Calculated properties

crystal  method  interface energy [J/m²]
V₂B₃–AlSb(110) interface  r²SCAN  1.43